1. β-NiZn in Pm-3m: PBEsol ρ 8.966 g/cm3, mean nearest-neighbour distance 2.462 angstrom, a-axis length 2.843 angstrom, mean Ni-site bond distance (CN = 8) 2.462 angstrom; vs expt.: a = 2.92 Å (β, cP2)
2. CuCd2GaTe4 (copper cadmium gallium telluride) in Cm, no. 8: PBE ρ 5.634 g/cm3, mean nearest-neighbour distance 2.684 angstrom, a-axis length 14.98 angstrom, unit-cell parameter b 4.485 angstrom, lattice parameter c 7.737 angstrom, β angle of the conventional unit cell 99.88 °